{"compound": "antiperovskite InLa3O", "space_group": "#221", "system": "at 1 GPa", "method": "r2SCAN+SOC", "calculated band gap [eV]": 0.00, "measured": "InLa3O (perovskite, Pm-3m) at ambient pressure: band gap 0 eV (a metal, no gap)"}